First-principles data

Formula; Case; Theory; Remark; Lattice thermal conductivity perpendicular to the c axis at 300 K [W m⁻¹ K⁻¹]; Lattice contribution to the thermal conductivity in the c direction at 300 K [W m⁻¹ K⁻¹]
4H-silicon carbide; magnesium substituting for carbon (MgC), 4H, Mg_C(k), q = +2, 2 unpaired spins, relaxed off-center, no phonon–carrier scattering, n_def = 1×10²⁰ cm⁻³; PBEsol (partly with r2SCAN force constants) + T-matrix and Boltzmann transport; "the same calculation in r2SCAN missed its lab check on dopants that give free carriers; the defect's scattering is probably a little low; leaves out scattering by the defect's spin or reorientation; may not be converged in the phonon mesh; from a small supercell, whose images affect the defect strongly"; 141; 140